Computed values

Compound	Case	Theory	Remark	Result
an isolated pair of neutral Ar and Pd atoms	lowest electronic state found, the interaction energy over the bare nuclei's repulsion	scalar-relativistic r2SCAN	not checked against measurements	Coulomb screening function at an internuclear distance of 0.25 Å 0.184; Coulomb screening function at an internuclear distance of 0.3 Å 0.147; Coulomb screening function at an internuclear distance of 0.35 Å 0.118; Coulomb screening function at an internuclear distance of 0.4 Å 0.0937; Coulomb screening function at an internuclear distance of 0.45 Å 0.0758; Coulomb screening function at an internuclear distance of 0.5 Å 0.0622
an isolated pair of neutral Ti and Sb atoms	lowest electronic state found, the interaction energy over the bare nuclei's repulsion	scalar-relativistic r2SCAN	not checked against measurements; r2SCAN's free Ti atom has a configuration that isn't the lowest in CCSD(T)	Coulomb screening function at an internuclear distance of 1.6 Å 0.00136; Coulomb screening function at an internuclear distance of 1.8 Å 0.000540; Coulomb screening function at an internuclear distance of 2 Å 7.53e-05; Coulomb screening function at an internuclear distance of 2.2 Å -0.000174; Coulomb screening function at an internuclear distance of 2.4 Å -0.000288
Ga–Rb pair (neutral atoms, isolated)	screened-to-unscreened ratio of the internuclear potential, for the lowest state found	scalar-relativistic r2SCAN	not checked against measurements	Coulomb screening function at an internuclear distance of 0.6 Å 0.0379; Coulomb screening function at an internuclear distance of 0.7 Å 0.0245; Coulomb screening function at an internuclear distance of 0.8 Å 0.0163; Coulomb screening function at an internuclear distance of 0.9 Å 0.0113; Coulomb screening function at an internuclear distance of 1 Å 0.00814; Coulomb screening function at an internuclear distance of 1.1 Å 0.00597
an isolated pair of neutral As and Tc atoms	lowest electronic state found, the interaction energy over the bare nuclei's repulsion	scalar-relativistic r2SCAN	not checked against measurements	Coulomb screening function at an internuclear distance of 0.3 Å 0.131; Coulomb screening function at an internuclear distance of 0.35 Å 0.102; Coulomb screening function at an internuclear distance of 0.4 Å 0.0811; Coulomb screening function at an internuclear distance of 0.45 Å 0.0660; Coulomb screening function at an internuclear distance of 0.5 Å 0.0532; Coulomb screening function at an internuclear distance of 0.6 Å 0.0336
Ti–Ag pair (neutral atoms, isolated)	screened-to-unscreened ratio of the internuclear potential, for the lowest state found	scalar-relativistic r2SCAN	not checked against measurements; r2SCAN's free Ti atom has a configuration that isn't the lowest in CCSD(T)	Coulomb screening function at an internuclear distance of 0.9 Å 0.0120; Coulomb screening function at an internuclear distance of 1 Å 0.00837; Coulomb screening function at an internuclear distance of 1.1 Å 0.00590; Coulomb screening function at an internuclear distance of 1.2 Å 0.00415; Coulomb screening function at an internuclear distance of 1.3 Å 0.00289; Coulomb screening function at an internuclear distance of 1.4 Å 0.00200
Ca–I pair (neutral atoms, isolated)	screened-to-unscreened ratio of the internuclear potential, for the lowest state found	scalar-relativistic r2SCAN	not checked against measurements	Coulomb screening function at an internuclear distance of 2 Å 0.000334; Coulomb screening function at an internuclear distance of 2.2 Å -0.000133; Coulomb screening function at an internuclear distance of 2.4 Å -0.000415
H–Al pair (neutral atoms, isolated)	screened-to-unscreened ratio of the internuclear potential, for the lowest state found	scalar-relativistic r2SCAN	not checked against measurements	Coulomb screening function at an internuclear distance of 0.05 Å 0.732; Coulomb screening function at an internuclear distance of 0.07 Å 0.661; Coulomb screening function at an internuclear distance of 0.1 Å 0.573; Coulomb screening function at an internuclear distance of 0.125 Å 0.509; Coulomb screening function at an internuclear distance of 0.15 Å 0.452; Coulomb screening function at an internuclear distance of 0.2 Å 0.358
C–P pair (neutral atoms, isolated)	screened-to-unscreened ratio of the internuclear potential, for the lowest state found	scalar-relativistic r2SCAN	not checked against measurements	Coulomb screening function at an internuclear distance of 1.3 Å -0.00271; Coulomb screening function at an internuclear distance of 1.4 Å -0.00499
isolated neutral Br–Br diatomic system	screened-to-unscreened ratio of the internuclear potential, for the lowest state found	scalar-relativistic r2SCAN	not checked against measurements	Coulomb screening function at an internuclear distance of 0.3 Å 0.134; Coulomb screening function at an internuclear distance of 0.35 Å 0.106; Coulomb screening function at an internuclear distance of 0.4 Å 0.0842; Coulomb screening function at an internuclear distance of 0.45 Å 0.0675; Coulomb screening function at an internuclear distance of 0.5 Å 0.0552; Coulomb screening function at an internuclear distance of 0.6 Å 0.0373
an isolated pair of neutral Mg and W atoms	lowest electronic state found, the interaction energy over the bare nuclei's repulsion	scalar-relativistic r2SCAN	not checked against measurements	Coulomb screening function at an internuclear distance of 0.6 Å 0.0329; Coulomb screening function at an internuclear distance of 0.7 Å 0.0223; Coulomb screening function at an internuclear distance of 0.8 Å 0.0159
an isolated pair of neutral Ta and Re atoms	lowest electronic state found, the interaction energy over the bare nuclei's repulsion	scalar-relativistic r2SCAN	not checked against measurements; lacks spin-orbit coupling, which matters here	Coulomb screening function at an internuclear distance of 1.1 Å 0.00217; Coulomb screening function at an internuclear distance of 1.2 Å 0.00139; Coulomb screening function at an internuclear distance of 1.3 Å 0.000860; Coulomb screening function at an internuclear distance of 1.4 Å 0.000503; Coulomb screening function at an internuclear distance of 1.5 Å 0.000262; Coulomb screening function at an internuclear distance of 1.6 Å 0.000105
Ne–Ir pair (neutral atoms, isolated)	screened-to-unscreened ratio of the internuclear potential, for the lowest state found	scalar-relativistic r2SCAN	not checked against measurements	Coulomb screening function at an internuclear distance of 0.25 Å 0.166; Coulomb screening function at an internuclear distance of 0.3 Å 0.128; Coulomb screening function at an internuclear distance of 0.35 Å 0.0993; Coulomb screening function at an internuclear distance of 0.4 Å 0.0789; Coulomb screening function at an internuclear distance of 0.45 Å 0.0635; Coulomb screening function at an internuclear distance of 0.5 Å 0.0513